Calculated properties

## amorphous In-Ga mixed oxide with a molar In-to-Ga ratio of 2:1, In atom (bonded to 5 O at 2.04 to 2.18 Å), melt-quench model no. 3, without defects
DFT (r2SCAN) results
remark: such values missed their lab check, which had only other elements; a learned potential made the glass
C_Q(¹¹⁵In): 251 MHz
EFG asymmetry parameter η: 0.32

## polar orthorhombic Hf0.5Zr0.5O2 (space group 29) with a cation-site Ti fraction of 12.5%, (111) film with εxx = εyy = 0% in the film plane, one Hf14Zr14Ti4O64 SQS supercell, homogeneous reversal via space group Pbcm, O atoms traversing the cation planes
r²SCAN+rVV10 results
volume per cation site at the transition state: 32.37 Å³
calculated E_gap (at the transition state): 3.42 eV

## α-cristobalite SiO2(101) with 4.9 single silanols per nm², band of the symmetric Si-C stretch of CH3 bonded to Si (mixed with the symmetric Si-O stretch of O bonded to two Si; motion of the slab's own bonds; one mode per cell) at the reacting site after the step O-H* + SiMe3(NC4H8) → O-SiMe2(NC4H8)* + CH4, 1.6 nm² cell
rev-vdW-DF2 results
remark: such values missed their lab check in r2SCAN+rVV10; the product may have lower forms; less sure, as it couples to atoms that were held
harmonic vibrational frequency: 618 cm⁻¹

## diamond cubic silicon in No. 227, complex formed by a substitutional platinum dopant and a substitutional boron dopant, overall spin moment 1 μB when the defect charge is 0, 0 μB when it is -1
hybrid DFT (HSE06) results
remark: from an extrapolated curve; such barriers missed their lab check, and real ones can be far lower
classical electron-capture energy barrier from the crossing of the configuration-coordinate curves, initial charge 0: 0.28 eV
height of the crossing point above the initial-state minimum in the configuration coordinate diagram, hole capture at q = -1: 1.82 eV

## amorphous In-Ga-Zn-O (In:Ga:Zn = 3:2:1), O atom (bonded to 2 In and 1 Ga; 2.87 Å from the defect) at an O vacancy holding one H (charge -1; as H on metal; the missing O was bonded to 1 In and 2 Ga; nearest metals Ga at 1.8 Å, In at 2.4 Å, Ga at 2.8 Å, In at 3.4 Å and Ga at 3.5 Å)
HSE06 on r²SCAN geometries results
remark: such values missed their lab check; a learned potential made the glass; it may ionize in a larger cell; metals trap two of the electrons, and in HSE06 such forms are almost never as stable as charge +1
¹⁷O QCC (C_Q): 5.96 MHz

## bare cubic TaN(100), distorted, surface Ta atom (bonded to 5 N and H, and to C of the adsorbate; 0.7 Å below the adsorbate-free surface's top heavy atom) beside intact adsorbed Pt(MeCp)Me3, coverage 0.65 per nm²
RPBE ΔSCF on r²SCAN+rVV10 geometries results
remark: its lab check passed, but had no case like this; the thin slab distorts; the surface is metastable, as it has a lower form; partly dissociated, with a bond stretched by over 18%; the slab is probably too thin, so it may be 0.4 eV off
Ta 4f7/2 relative binding energy (substrate line set to zero): -0.02 eV

## polar orthorhombic ZrO2 (space group 29) with cation-site Tm at 6.25% and compensating O vacancies on 1.56% of the O sublattice, stress-free, one Zr30Tm2O63 SQS, monodomain, 1 = long axis, 3 = polarization direction with fluorite as the nonpolar reference
DFT (LDA) results
remark: not checked against measurements
piezoelectric coefficient e33: -1.59 C/m²
piezoelectric coefficient e31: -0.71 C/m²
piezoelectric coefficient e32: -1.60 C/m²
piezoelectric coefficient e15: -0.08 C/m²
piezoelectric coefficient e24: 0.78 C/m²

## monoclinic ZrO2 in P21/c, Ru on Zr's site, charge +2, spin 1, about C1 symmetry, nucleus: O with 1 Ru at 2.03 Å and 3 Zr at 2.23 to 2.40 Å, 2.03 Å from the atom with the most spin
PBEsol on HSE06 geometries results
remark: the ground state is unsure
Fermi contact hyperfine coupling a_iso of ¹⁷O: -3.82 MHz
anisotropic part b of the ¹⁷O hyperfine interaction (A∥ = a_iso + 2b): 4.77 MHz
e²qQ/h for ¹⁷O: -5.15 MHz
net spin within the atom's Voronoi cell: 0.102 electrons

## beta-silicon carbide, nickel on the silicon site, 3C polytype, charge +1, spin 1/2, about C3v symmetry, nucleus: C with 4 Si at 1.89 Å, 4.78 Å from the atom with the most spin, mean of 3 alike
r²SCAN on HSE06 geometries results
remark: in a test radical the isotropic part was over 25% off the all-electron value
¹³C Fermi contact term a: 7.01 MHz
axial component b of the carbon-13 hyperfine tensor (A∥ = a + 2b): 1.27 MHz

## Zn2SiO4 (amorphous), reaction Zn-O + HCl → Zn-Cl + H-O of one molecule with one Zn-O bond, at one representative 2 Å Zn–O bond, attacked Zn coordinated by 5 O, leaving O by 4 Zn at 87°, 119° and 126° to that bond
r²SCAN+rVV10 results
remark: a learned potential made the glass; other bonds change too; the molecule falls apart with no barrier; includes a lasting rearrangement of the glass
ZPVE contribution to the reaction energy ΔEr (w.r.t. the gas-phase reactant and guest-free glass): 0.18 eV

## surface step chd* → cyclo[CH2CHCHCHCHCH]* + H* on the Mo(110) surface carrying 5.3 preadsorbed Br per nm², 1.12 nm² cell, chd: 1,3-cyclohexadiene
RPBE//rev-vdW-DF2 results
remark: the layer rearranges into a higher form than its reference, and a lower one may exist
ETS(covered) − ETS(clean), both relative to the gas phase: 1.69 eV

## Mo interstitial in a-GeSe, charge +1, Fermi level at the gap centre, ⟨lowest-energy site⟩ averaged over the simulation cells
PBEsol on r²SCAN geometries results
remark: not checked against measurements; a learned potential made the glass
formation energy in the Mo-rich limit (bulk Mo reference): 0.28 eV
solution energy (atomic Mo reference): -6.84 eV